[rev-vdW-DF2] HfSnS4 (space group P-3m1, trigonal): calculated lowest direct bandgap = 1.576 eV
[r²SCAN] IrPdZnGa (space group F-43m, cubic): DOS near EF (about ±0.2 eV) = 0.369 states/eV per atom, average band velocity magnitude at EF = 6.482 10⁵ m/s, ħω_p (directional average) = 6.292 eV, ρ0λ averaged over transport directions = 10.67 10⁻¹⁶ Ω m²
[r²SCAN] Hf5TiS6 (space group P-62m, hexagonal): unit-cell parameter a = 5.853 Å, length of lattice vector c = 6.793 Å, crystal density = 9.333 g/cc, mean distance to the closest neighbouring atom = 2.571 Å, minimum first-shell distance around S = 2.554 Å, longest center-to-vertex distance in the S coordination polyhedron = 2.611 Å
[HSE06] ordered TiPtSn0.75Si0.25 (space group Pmm2, orthorhombic), at the lattice parameters of Ti4Pt4Ge3Si: calculated lowest direct bandgap = 1.537 eV
[r²SCAN] NbCo3Al2 (space group P4/mmm, tetragonal): calculated band gap = 0.00 eV
[r²SCAN] Ta7Pt (space group I4/mmm) (remark: without LO-TO splitting): highest optical phonon frequency at Γ = 190 cm-1
[HSE06] Sc2PtAg (space group P4/mmm, tetragonal), at the lattice parameters of Sc2NiAg: DOS near EF (about ±0.2 eV) = 0.496 states/eV per atom, average band velocity magnitude at EF = 6.815 10⁵ m/s
[r²SCAN] Au2GeS3 (space group Cmc21, orthorhombic) (remark: doubtful: two programs disagree under PBEsol): unit-cell parameter a = 12.35 Å